Simulation summary

Compound, Symmetry, Case, Method, Result
PbGe7, P3m1, -, PBEsol, density ρ 5.967 g/cm³; average nearest-neighbour interatomic distance 2.491 Å; a 4.107 Å; lattice parameter c 13.63 Å; average distance from the Pb site to its 4 nearest neighbors 2.657 Å
InAuBa2Cl8, P4mm, under an applied pressure of 1 GPa, PBE+D4, computed E_gap 0.00 eV
Sc2PI3, P4/mmm, -, revPBE, electronic DOS in a window of about ±0.2 eV centered on the Fermi energy 0.457 states/eV per atom
MoSiC2, P-4m2, -, PBE, bulk modulus B0 205 GPa